Calculations on SnSiO4 (space group C2) with MACE-MPA-0 (machine-learned potential) yield a G$_{VRH}$ of 19.37 GPa, a Hill-averaged Young's modulus of 48.97 GPa and a highest Γ-point phonon frequency of the simulation cell of 1106 1/cm.